formula	functional	remark	log10 of the forward rate constant in s⁻¹ (200 °C)	log10 of the forward rate constant in s⁻¹ (300 °C)	log10 of the forward rate constant in s⁻¹ (400 °C)	log10 of the backward rate constant in s⁻¹ (300 °C, per site at unit coverages)	log10 of the reaction probability per collision from the gas (300 °C)
H₂O_ads → OH_ads + H_ads on silicon-terminated CoSi₂(111)	harmonic transition-state theory on rev-vdW-DF2	this method missed its lab check on barriers	10.0	10.4	10.6	3.5	-2.1